DFT results

Formula & Space group & Theory & Volume per atom [Å³ per atom] \\
\hline
Cd$_2$SnPbAs$_2$Sb$_2$ & P1, no. 1 & PET-OMat-S (machine-learned potential) & 33.6 \\